Simulation summary

Formula, Symmetry, Case, Method, Remark, Result
the reaction Rh(CH2CHCH2)(CO)2* → Rh(CH2CHCH2)(CO)* + CO* on Si-terminated MnP-type RhSi(011) (axes b < a < c) precovered with 7.6 I per nm², -, 1.58 nm² cell, rev-vdW-DF2, this method missed its lab check on clean surfaces' barriers; it binds differently on the clean surface; the clean surface's value is doubtful, "ΔEa,app (covered − clean), with gas-phase reference states 2.86 eV"
a free-standing (101) film of 6 cation layers cut from tetragonal (P42/nmc) ZrO2, -, "indexed on a 3.6 × 3.6 × 5.2 Å cell, bare, doped with 2 In for Zr and 1 O vacancy per 45 Å² cell, dopants in the second cation layer", r2SCAN+rVV10, this method missed its lab check; the doped film is only metastable with the dopants in the middle; includes a rearrangement of a face with the dopants in the middle, "E_seg(In) vs. slab center, negative means segregation is favored -0.429 eV per In"
reaction Ni(tmeda)(C2H5)Cl* → Ni(tmeda)(C2H4)Cl* + H* on Ni(111), -, tmeda: tetramethylethylenediamine, harmonic transition-state theory on RPBE//rev-vdW-DF2, -, "log10 k_fwd (s⁻¹) at 200 °C 6.1; log10 k_fwd (s⁻¹) at 300 °C 7.2; log10 k_fwd (s⁻¹) at 400 °C 8.1; lg(k_rev/s⁻¹) at 300 °C, site-normalised, unit coverages 6.2"
cubic O3Y2, #206, "germanium substituting for yttrium, on the Y site with 6 O neighbours at a mean 2.28 Å, net spin 0 μB at charge +1 and 1 μB at charge 0", DD-r2SCAN, one charge is never the lowest (negative U); one vibration describes it poorly; from an extrapolated curve; such values missed their lab check, dimensionless Huang–Rhys coupling constant S for the defect relaxing in charge state 0 from its charge +1 geometry 70
a-SiO2 on monolayer MoS2, -, Mo atom (bonded to 5 S at 2.36 to 2.37 Å; 2.4 Å from the defect's centre; 2.9 Å into the monolayer MoS2 from the other interface) at an S vacancy (charge +1; spin moment 1 μB; 1.5 Å into the monolayer MoS2 from the interface) in a stack, r2SCAN ΔSCF on HSE06+D3(BJ) geometries, "atoms' shifts narrowly missed their lab check; one small model of the interface; the mean of any spin-split line; includes a wider rearrangement of the stack; atoms move off their sites; includes a move of the unpaired electrons, which photoemission may not show", Mo 3d core-level shift relative to the same atom in the defect-free structure 0.29 eV
reaction HCOOH* → COOH* + H* on Ir(111) precovered with 1.9 hfac per nm², -, "1.61 nm² cell, hfac: hexafluoroacetylacetonate", rev-vdW-DF2, not checked against measurements, "energy change of the surface reaction, each species adsorbed on its own -0.53 eV"
GeSe glass, -, "reaction Ge-Ge + H2O → Ge-OH + H-Ge of one molecule with one Ge-Ge bond, at one 2.5 Å bond picked as typical, with the attacked Ge bonded to 2 Se and 2 Ge, and the leaving Ge to 2 Se and 2 Ge at angles of 92°, 99° and 144° to the bond", rev-vdW-DF2 on r2SCAN+rVV10 geometries, "barely checked against measurements; a learned potential made the glass; probably about 0.2 eV too low, to judge by coupled cluster on molecules", energy of the transition state with respect to the separated reactants (free molecule and glass) 1.64 eV; activation energy Ea from the lowest-energy pre-reaction state at the bond 2.16 eV
SrTiO3 glass, -, "reaction Sr-O + NH3 → Sr-NH2 + H-O of one molecule with one Sr-O bond, at one 2.61 Å bond picked for a low product, with the attacked Sr bonded to 8 O, and the leaving O to 1 Ti and 3 Sr at angles of 87°, 104° and 159° to the bond", rev-vdW-DF2 on r2SCAN+rVV10 geometries, not checked against measurements; a learned potential made the glass; other bonds change too; the search is unsure in glasses with a metal, energy of the molecular precursor state relative to the gas-phase molecule plus the empty glass 0.33 eV
alpha-Al2O3, R-3c, "Cr on Al's site, charge -1, spin 2, about C1 symmetry, nucleus: O with 3 Al at 1.81 to 1.93 Å and 1 Cr at 2.17 Å, 2.17 Å from the atom with the most spin", r2SCAN on HSE06 geometries, in a test radical the isotropic part was over 25% off the all-electron value, a_iso(¹⁷O) -10.4 MHz; ¹⁷O anisotropic HFCC A_aniso (A∥ = A_iso + 2A_aniso) -1.11 MHz
a-InGaZnO4 model prepared by cooling at 270 K/ps, -, hydroxyl's O at interstitial H (charge +1), r²SCAN, such values missed their lab check; a learned potential made the glass; some sites include a lasting rearrangement of the glass, "average magnitude of C_Q = e²qQ/h for ¹⁷O across 36 sites 5.56 MHz; lower end of the range of ¹⁷O C_Q magnitudes across 36 sites 2.76 MHz; unsigned ¹⁷O QCC (C_Q), max. over 36 sites 7.03 MHz; 1σ dispersion in the magnitude of C_Q (e²qQ/h) for ¹⁷O over 36 sites 0.95 MHz; mean abs(C_Q) of ¹⁷O bonded to 2 In and 1 Zn (7 sites) 5.39 MHz"
In-Zn-O in the amorphous phase (In:Zn at. ratio 5:1), -, "O atom (neighbours Zn at 1.95 Å (which has 3 O), In at 2.08 Å (5 O), In at 2.11 Å (6 O), In at 2.34 Å (6 O); 2.98 Å from the defect) at interstitial H (charge -1; as H on metal; nearest metals Zn at 1.7 Å, In at 2.2 Å, In at 2.4 Å, Zn at 3.1 Å and In at 3.1 Å)", LAK ΔSCF on r2SCAN geometries, "not checked against measurements; a learned potential made the glass; usually not the lowest form at this charge; includes a lasting rearrangement of the glass; without the cell's charged background, about 0.2 eV higher per unit of positive charge", O 1s core-level binding energy shift relative to the O average in the defect-free film 0.40 eV
polar o-ZrO2 with 12.5% of the cations replaced by Sc and 3.12% of the O sites left vacant as compensation, -, "clamped to the polar phase's (001) plane at 0% biaxial strain, in its own lowest orientation, one quasi-random Zr28Sc4O62 cell", r2SCAN+rVV10, not checked against measurements, total energy relative to the ferroelectric orthorhombic (Pca2_1) film 0.0 meV per formula unit